When the reaction Ru(dmbd)(CO)3 → Ru(dmbd)(CO)2* + CO (Ru(dmbd)(CO)3 = tricarbonyl(2,3-dimethylbutadiene)ruthenium) on a-TiO₂ with a surface OH coverage of 4.1 per nm² (1.46 nm² cell) is calculated with r2SCAN+rVV10 (remark: one patch of a glass that a learned potential made), the QTAIM charge of the reacting O atom at the transition state is -1.16 e, the QTAIM charge of the reacting Ru atom at the transition state is 0.89 e and the QTAIM charge of the reacting C atom at the transition state is 1.09 e. When the reaction MoCl5 → MoCl4* + Cl* (dissociative adsorption) on clean (0001) facet of α-phase Al₂O₃ (1.37 nm² cell) is calculated with r2SCAN+rVV10 (remark: the saddle covers only part of the step), the qB(reacting O, TS) is -1.12 e, the qB(reacting Al, TS) is 2.55 e, the qB(reacting Mo, TS) is 2.23 e and the qB(reacting Cl, TS) is -0.56 e. We ran r2SCAN+rVV10 on the reaction O-H* + Hf(NMe2)4 → O-Hf(NMe2)3* + HNMe2 (Hf(NMe2)4 = tetrakis(dimethylamido)hafnium) at a full inhibitor layer of hexafluoroacetylacetone (enol) (bound by Hhfac + OH* → C5HO2F6* + H2O; 2.5 per nm²) on a-HfO₂ with a surface OH coverage of 6.7 per nm² (1.19 nm² cell) (remark: a surface atom is drawn up, over an unknown barrier; an unconfirmed saddle; one patch of a glass that a learned potential made) and found that its QTAIM charge of the reacting O atom at the transition state is -1.30 e, its QTAIM charge of the reacting H atom at the transition state is 0.56 e, its QTAIM charge of the reacting Hf atom at the transition state is 2.44 e and its QTAIM charge of the reacting N atom at the transition state is -1.25 e. We ran r2SCAN+rVV10 on the reaction RuO4 → RuO3* + O* on ruthenium (0001) surface with an ordered (2×2) oxygen adlayer in hcp hollows at 1/4 monolayer coverage (1.01 nm² cell) and found that its QTAIM charge of the reacting O atom at the transition state is -0.90 e. We ran r2SCAN+rVV10 on the etch step (*O)SiF3 + HF(g) + HF(g) → *OH + HF(g) + SiF4(g) (HF breaking the last Si-O back bond, with a second HF as the proton's relay; once the site has reacted with 1 HF) on amorphous SiO₂ with 4.1 × 10¹⁴ F atoms/cm² (at the Si that starts bonded to F at 1.56, F at 1.57, F at 1.57 and O at 1.61 Å, whose 1.61 Å bond breaks, 1.45 nm² cell) (remark: one patch of a glass that a learned potential made; one site of one small amorphous model; the surface is metastable, as it has a lower form; charges from the smooth valence density) and found that its AIM atomic charge of the reacting O at the TS geometry is -1.56 e and its AIM atomic charge of the reacting Si at the TS geometry is 3.30 e. We ran r2SCAN+rVV10 on the reaction O-H* + Hf(NMe2)4 → O-Hf(NMe2)3* + HNMe2 (Hf(NMe2)4 = tetrakis(dimethylamido)hafnium) at a full inhibitor layer of bis(dimethylamino)dimethylsilane (bound by SiMe2(NMe2)2 + H* → SiC4H12N* + C2H7N; 1.4 per nm²), less one molecule per cell, on Cu₂O(100) with 5.6 bridging OH per 100 Å² (model for the native oxide on copper) (1.43 nm² cell) (remark: an unconfirmed saddle) and found that its QTAIM charge of the reacting O atom at the transition state is -1.26 e, its QTAIM charge of the reacting H atom at the transition state is 0.57 e, its QTAIM charge of the reacting Hf atom at the transition state is 2.46 e and its QTAIM charge of the reacting N atom at the transition state is -1.25 e.